Calculated properties

According to DFT-r2SCAN, tetragonal Ni₇GaBi₂As₂ in I4/mmm, tetragonal has a mean Bader basin volume V_Bader of Ni of 12.5 Å3, a mean Bader basin volume V_Bader of Ga of 11.5 Å3, a mean Bader basin volume V_Bader of Bi of 24.3 Å3 and a mean Bader basin volume V_Bader of As of 20.6 Å3.
At the DFT-r2SCAN level, orthorhombic Y₄RhPd₃ in Pmm2, orthorhombic shows a mean Bader basin volume V_Bader of Y of 16.0 Å3, a mean Bader basin volume V_Bader of Rh of 28.2 Å3 and a mean Bader basin volume V_Bader of Pd of 27.8 Å3.
According to DFT-r2SCAN, LaY3Al2 in Pmc21 has a mean Bader basin volume V_Bader of La of 27.9 Å3, a mean Bader basin volume V_Bader of Y of 20.6 Å3 and a mean Bader basin volume V_Bader of Al of 38.3 Å3.
According to r2SCAN+rVV10, triclinic C₈H₈AgN₃O₃ in P-1, triclinic has a mean Bader basin volume V_Bader of Ag of 22.6 Å3, a mean Bader basin volume V_Bader of C of 9.1 Å3, a mean Bader basin volume V_Bader of O of 17.0 Å3, a mean Bader basin volume V_Bader of N of 11.1 Å3 and a mean Bader basin volume V_Bader of H of 4.9 Å3.
At the DFT-r2SCAN level, tetragonal FrZn₄P₃ in P4/mmm, tetragonal shows a mean Bader basin volume V_Bader of Fr of 38.8 Å3, a mean Bader basin volume V_Bader of Zn of 13.8 Å3 and a mean Bader basin volume V_Bader of P of 26.9 Å3.
At the r2SCAN+rVV10 level, monoclinic Pb₂SnAt₆ in C2/m, monoclinic shows a mean Bader basin volume V_Bader of Pb of 28.0 Å3, a mean Bader basin volume V_Bader of Sn of 26.8 Å3 and a mean Bader basin volume V_Bader of At of 52.0 Å3.
At the r2SCAN+rVV10 level, orthorhombic C₂H₆Cd₃I₆N₂O₂ in Pnnm, orthorhombic shows a mean Bader basin volume V_Bader of Cd of 18.0 Å3, a mean Bader basin volume V_Bader of C of 7.1 Å3, a mean Bader basin volume V_Bader of O of 16.8 Å3, a mean Bader basin volume V_Bader of N of 19.2 Å3, a mean Bader basin volume V_Bader of H of 4.4 Å3 and a mean Bader basin volume V_Bader of I of 45.9 Å3.
According to DFT-r2SCAN, tetragonal La₄ZnAl₃ in P4/mmm, tetragonal has a mean Bader basin volume V_Bader of La of 25.5 Å3, a mean Bader basin volume V_Bader of Zn of 27.0 Å3 and a mean Bader basin volume V_Bader of Al of 30.2 Å3.
At the DFT-r2SCAN level, RhIr2 in P4/mmm shows a mean Bader basin volume V_Bader of Rh of 13.1 Å3 and a mean Bader basin volume V_Bader of Ir of 14.5 Å3.
At the DFT-r2SCAN level, MnFePd6 in P4/mmm shows a mean Bader basin volume V_Bader of Mn of 10.9 Å3, a mean Bader basin volume V_Bader of Fe of 10.7 Å3 and a mean Bader basin volume V_Bader of Pd of 15.9 Å3.
At the DFT-r2SCAN level, rhombohedral NaCa₃RhO₆ in R-3c, rhombohedral shows a mean Bader basin volume V_Bader of Na of 7.5 Å3, a mean Bader basin volume V_Bader of Ca of 11.6 Å3, a mean Bader basin volume V_Bader of Rh of 9.8 Å3 and a mean Bader basin volume V_Bader of O of 13.8 Å3.
According to DFT-r2SCAN, rhombohedral Y₈C₃NSe₃ in R-3m, rhombohedral has a mean Bader basin volume V_Bader of Y of 16.3 Å3, a mean Bader basin volume V_Bader of C of 21.4 Å3, a mean Bader basin volume V_Bader of N of 18.6 Å3 and a mean Bader basin volume V_Bader of Se of 30.4 Å3.